DFT results

Task: estimate the r2SCAN meta-GGA result for trigonal In4PAsSb2 in P3m1 ((0001) in-plane biaxial strain of -2.25%).
Answer: lattice constant a 4.333 Å, lattice constant c 14.79 Å, density 5.583 g/cm³, mean distance to the nearest neighbour 2.660 Å, shortest distance from In to its first shell of neighbours 2.557 Å and longest distance from In to its first shell of neighbours 2.834 Å

Task: estimate the PBE+D3(BJ) result for rhombohedral CdHfBr6 in R3.
Answer: density 5.144 g/cm³, mean distance to the nearest neighbour 2.642 Å, lattice constant a 6.773 Å, lattice constant c 18.78 Å and mean distance from the Hf site to its 6 nearest neighbours 2.622 Å

Q: What does DFT (PBEsol) give for orthorhombic CdZnMn4O8 in F222 ((001) in-plane biaxial strain of -1.5%)?
A: The volume is 11.1 Å³/atom.

Q: What does DFT-LDA give for rhombohedral MgAl2S2Se2 in R-3m ((0001) in-plane biaxial strain of -2.4%)?
A: The volume is 21.1 Å³/atom.

Task: estimate the PET-OMAD-S (machine-learned potential) result for tetragonal SnSi4Ge5 in I-4m2 (remark: without LO-TO splitting).
Answer: highest zone-center phonon frequency 390 cm-1

Task: estimate the r2SCAN meta-GGA result for ScGaSi2O7 in C2.
Answer: lowest optical phonon at the zone centre (negative if imaginary) 150.0 cm⁻¹

Task: estimate the MACE-MPA-0 (machine-learned potential) result for Al2GeSiO7 in Cm.
Answer: shear modulus (Hill average) 79.03 GPa, Young's modulus (Hill average) 203.7 GPa, Poisson's ratio (Hill average) 0.289, longitudinal speed of sound in a polycrystal 8.444 km/s, transverse speed of sound in a polycrystal 4.600 km/s and elastic Debye temperature 691.6 K

Q: What does DFT (PBE) give for trigonal TiNbAlC in P-3m1 (under uniaxial strain of +1.2% in the [0001] direction)?
A: The volume is 14.4 Å³/atom.

Task: estimate the SCAN result for Li4SnSiP4 in Amm2 (at 6 GPa).
Answer: computed band gap 0.00 eV

Task: estimate the r2SCAN meta-GGA result for titanium(IV) oxide(B) (under uniaxial strain of +3.6% in the [001] direction).
Answer: mean electron effective mass 1.76 m_e
In the lab, unstrained TiO2 (anatase, I41/amd) shows an electron mass of 1 m_e (approximate).

Q: What does MACE-MPA-0 (machine-learned potential) give for YAlO3 in R3m (remark: without LO-TO splitting)?
A: The highest zone-center phonon frequency is 740 cm-1.

Q: What does DFT-LDA give for hexagonal lanthanum sesquioxide in P-3m1 ((0001) in-plane biaxial strain of +1.5%)?
A: The computed band gap is 3.58 eV.
Experimentally, unstrained La2O3 (P-3m1) has a band gap of 6.0 eV.